Simulation summary

| Compound | Symmetry | System | Functional | Remark | Result | experimental value |
|---|---|---|---|---|---|---|
| YAl4N5 | C2/m | - | PBEsol | - | orientationally averaged effective hole mass (harmonic average) 0.501 mₑ; isotropic shear modulus μ (Hill approximation) 128.8 GPa; Young's modulus E in the Hill approximation 314.1 GPa; Poisson's ratio (Voigt–Reuss–Hill average) 0.219; polycrystalline longitudinal elastic wave velocity v_l 8.842 km s⁻¹ | - |
| magnesium germanium nitride (MgGeN2) | P3m1 | - | mBJ | doubtful | orientationally averaged effective hole mass (harmonic average) 1.017 mₑ | - |
| In3Al2P4Sb | Cm | - | LDA | - | orientationally averaged effective hole mass (harmonic average) 0.316 mₑ | - |
| WMo3S7Se | P3m1 | +1% biaxial strain parallel to (0001) | r²SCAN+rVV10 | - | orientationally averaged effective hole mass (harmonic average) 0.923 mₑ; strain-induced change in total energy 3.217 meV atom⁻¹; half-trace of the in-plane stress tensor (compression negative) 2.761 GPa | - |
| wurtzite gallium monophosphide | - | - | AM05 | - | orientationally averaged effective hole mass (harmonic average) 0.241 mₑ | GaP (F-43m): hole mass 0.67 m_e (300 K) |
| Pb2ZrSnO6 | Pmm2 | under uniaxial strain of +1.5% in the [100] direction | r2SCAN | doubtful | orientationally averaged effective hole mass (harmonic average) 1.695 mₑ | - |
| SnZnS2 | R3m | - | rev-vdW-DF2 | - | orientationally averaged effective hole mass (harmonic average) 0.646 mₑ | - |
| dipotassium pentaselenide (K2Se5) | P212121 | - | PBE | - | orientationally averaged effective hole mass (harmonic average) 1.542 mₑ | - |
| wolframite-type MgWO4 | P2/c | - | r2SCAN | doubtful | orientationally averaged effective hole mass (harmonic average) 3.693 mₑ | - |
| α-TeO2 | P41212 | -2.4% uniaxial strain along [110] | r2SCAN | - | orientationally averaged effective hole mass (harmonic average) 1.843 mₑ; strain-induced change in total energy 3.464 meV atom⁻¹; axial stress under uniaxial loading (tensile positive) -2.843 GPa | - |
| ScGaO3 | P63/mmc | +2% biaxial strain in the (0001) plane | PBE | - | orientationally averaged effective hole mass (harmonic average) 1.060 mₑ; strain-induced change in total energy 8.529 meV atom⁻¹; half-trace of the in-plane stress tensor (compression negative) 5.821 GPa | - |
| Al4TeSe2S | P3m1 | - | r2SCAN | - | orientationally averaged effective hole mass (harmonic average) 0.319 mₑ | - |